Calculated properties

At the PBEsol level, polar orthorhombic (Pca21) ZrO2 with Al on 3.12% of the cation sites and V on 3.12% of the cation sites (stress-free, one quasi-random Zr30AlVO64 cell, lowest unconstrained path found for polarization reversal in 32 formula units) (remark: not checked against measurements) shows a switching barrier E<sub>b</sub> of 11.2 meV per formula unit. At the PBEsol on HSE06 geometries level, Zr at the Al position complexed with the H interstitial in α-Al<sub>2</sub>O<sub>3</sub> (charge -2, spin 1, about C3 symmetry, nucleus: Al with 6 O at 1.84 to 1.98 Å, 4.77 Å from the atom with the most spin, mean of 3 alike) (remark: not a gapped ground state in this method) shows a Voronoi spin population of the atom of 0.004 electrons. At the r2SCAN level, H-decorated N_Si near the interface of SiO<sub>2</sub> on Si(001), interface model 2 (located in Si, interface 1 at a distance of 8.3 Å) (remark: one site in one model; the passivant doesn't stay bonded at the defect; not checked against measurements) shows an E<sub>bind</sub> of H (isolated-atom reference, positive = stable against loss of the atom), same charge 0 with and without the atom of 2.96 eV, a binding energy relative to an isolated H atom with the Fermi level at the Si valence band maximum (positive = bound) of 2.88 eV, a binding energy relative to an isolated H atom with the Fermi level at Si midgap (positive = bound) of 2.96 eV and a binding energy E<sub>b</sub> with respect to a free H atom (E<sub>F</sub> at the Si CBM, E<sub>b</sub> > 0 if bound) of 2.88 eV. At the rev-vdW-DF2 level, MoBr4 adsorbed on Si-terminated tetragonal MoSi2(112) precovered with 19.4 Mo per nm² (1.24 nm² cell) (remark: a bond is so stretched that an adsorbate may be little more than its pieces; an adsorbed state may be short-lived; it may split as it lands) shows a net Bader charge of the adsorbate of -1.61 e, a change in work function due to adsorption of 0.28 eV and a largest harmonic frequency of the adsorbed species of 201 cm-1.